At the r2SCAN level, La2NiSn in Pnma shows a number of electrons in occupied 5d states per La atom of 2.2, an EF-referenced center of mass of the occupied La 5d partial DOS of -1.79 eV, a number of electrons in occupied 4f states per La atom of 0.2, an EF-referenced center of mass of the occupied La 4f partial DOS of -1.34 eV, a number of electrons in occupied 3d states per Ni atom of 8.8 and an EF-referenced center of mass of the occupied Ni 3d partial DOS of -1.79 eV.
At the r2SCAN+rVV10 level, C19H14F2O5 in P-1, triclinic shows a number of electrons in occupied 2p states per F atom of 5.2 and an occupied F 2p band centre relative to the VBM of -6.53 eV.
According to r2SCAN, Y7Au2Te2 in Imm2, orthorhombic has a number of electrons in occupied 4d states per Y atom of 2.1, an EF-referenced center of mass of the occupied Y 4d partial DOS of -1.87 eV, a number of electrons in occupied 5d states per Au atom of 9.5, an EF-referenced center of mass of the occupied Au 5d partial DOS of -5.23 eV, a number of electrons in occupied 5s states per Te atom of 1.6 and an EF-referenced center of mass of the occupied Te 5s partial DOS of -12.54 eV.
According to r2SCAN, D022 niobium trialuminide in I4/mmm, tetragonal has a number of electrons in occupied 4d states per Nb atom of 4.8, an EF-referenced center of mass of the occupied Nb 4d partial DOS of -2.21 eV, a number of electrons in occupied 3p states per Al atom of 2.1 and an EF-referenced center of mass of the occupied Al 3p partial DOS of -3.84 eV.
According to r2SCAN, Pb3Si2B6O16 in P-1, triclinic has a number of electrons in occupied 2p states per B atom of 1.1, an occupied B 2p band centre relative to the VBM of -5.73 eV, a number of electrons in occupied 2p states per O atom of 5.0 and an occupied O 2p band centre relative to the VBM of -3.35 eV.
According to r2SCAN+rVV10, Cu2RuO5 in P4mm, tetragonal has a number of electrons in occupied 3d states per Cu atom of 9.2, an occupied Cu 3d band centre relative to the VBM of -2.43 eV, a number of electrons in occupied 4d states per Ru atom of 5.5, an occupied Ru 4d band centre relative to the VBM of -5.06 eV, a number of electrons in occupied 2p states per O atom of 4.8 and an occupied O 2p band centre relative to the VBM of -4.10 eV.
At the r2SCAN level, LaYRhPd in F-43m, cubic shows a number of electrons in occupied 5d states per La atom of 2.2, an EF-referenced center of mass of the occupied La 5d partial DOS of -2.61 eV, a number of electrons in occupied 4f states per La atom of 0.2, an EF-referenced center of mass of the occupied La 4f partial DOS of -2.24 eV, a number of electrons in occupied 4d states per Y atom of 1.9 and an EF-referenced center of mass of the occupied Y 4d partial DOS of -2.38 eV.
At the r2SCAN level, Ti5RhPt2 in P-4m2 shows a number of electrons in occupied 3d states per Ti atom of 2.9, an EF-referenced center of mass of the occupied Ti 3d partial DOS of -1.72 eV, a number of electrons in occupied 4d states per Rh atom of 8.3, an EF-referenced center of mass of the occupied Rh 4d partial DOS of -2.94 eV, a number of electrons in occupied 5d states per Pt atom of 8.8 and an EF-referenced center of mass of the occupied Pt 5d partial DOS of -4.27 eV.
At the r2SCAN+rVV10 level, Nb2PdTe6 in C2/m, monoclinic shows a number of electrons in occupied 5p states per Te atom of 4.1 and an EF-referenced center of mass of the occupied Te 5p partial DOS of -3.02 eV.
At the r2SCAN level, ScRhAs in Pnma, orthorhombic shows a number of electrons in occupied 4p states per As atom of 3.8 and an EF-referenced center of mass of the occupied As 4p partial DOS of -4.41 eV.
At the r2SCAN+U level, Ba3Ti2VO8 in P-3m1, trigonal shows a number of electrons in occupied 5p states per Ba atom of 5.9, an occupied Ba 5p band centre relative to the VBM of -13.11 eV, a number of electrons in occupied 3d states per Ti atom of 2.1, an occupied Ti 3d band centre relative to the VBM of -4.81 eV, a number of electrons in occupied 3d states per V atom of 3.4 and an occupied V 3d band centre relative to the VBM of -1.14 eV.
At the r2SCAN+rVV10 level, ordered Rb0.375K0.625Br in R-3m, rhombohedral shows a number of electrons in occupied 4p states per Rb atom of 6.0, an occupied Rb 4p band centre relative to the VBM of -8.68 eV, a number of electrons in occupied 3p states per K atom of 6.0, an occupied K 3p band centre relative to the VBM of -11.45 eV, a number of electrons in occupied 4p states per Br atom of 5.8 and an occupied Br 4p band centre relative to the VBM of -0.46 eV.